Computed values

We ran r2SCAN on KRbTlI3 (space group C2/c, #15) and found that its mean bond length at the K site for 6-fold coordination is 3.562 angstrom and its mean bond length at the Rb site for 6-fold coordination is 3.647 angstrom.